First-principles data

r²SCAN+U predicts that Ba2FeV2O9 (space group P21/m) has a site-projected magnetic moment of Fe of 3.35 Bohr magnetons.